DFT results

SrPb2MgCl8 (P2/m, no. 10) was studied in HSE, where its computed band gap equals 4.64 eV.

Within HSE, Cs4Pm3YS8 (R-3m, no. 166) (remark: 4f levels left out) is found to have a computed band gap of 3.00 eV.

Within r²SCAN, AcAg2O4 (C2/c, no. 15) is found to have a computed band gap of 0.49 eV.

Ba2TaO3N (Cmcm, no. 63) was studied in HSE, where its computed band gap equals 1.98 eV.

PtSe2Br2 (C2/m, no. 12) was studied in HSE, where its computed band gap equals 1.36 eV.

Tl2Co(SeO4)2·6H2O (P21/c) was studied in HSE, where its computed band gap equals 4.73 eV.

Within HSE, BaMgSnTe3 (P2_1/m, no. 11) is found to have a computed band gap of 2.05 eV.

RbNa2Au3As2 (R-3m) was studied in HSE, where its computed band gap equals 0.61 eV.

Cd3MnBr8 (R-3m, no. 166) was studied in HSE, where its computed band gap equals 3.69 eV.

Within r²SCAN, RhPt3Sb4 (P2/m, no. 10) is found to have a computed band gap of 0.00 eV.

ordered BeSnAs0.5P1.5 (C2, no. 5) was studied in HSE, where its computed band gap equals 1.48 eV.

BaYbPBr (R3m, no. 160) was studied in HSE, where its computed band gap equals 0.97 eV.

MgMn5O9F (P1, no. 1) was studied in HSE, where its computed band gap equals 2.96 eV.

Sc4TiAl3 (P4/mmm, no. 123) was studied in r²SCAN, where its computed band gap equals 0.00 eV.

K3Cd2ZnF9 (P-3m1, no. 164) was studied in HSE, where its computed band gap equals 5.41 eV.

Within r2SCAN+rVV10, BaHo2S4 (Pnma, no. 62) (remark: 4f levels left out) is found to have a computed band gap of 2.03 eV.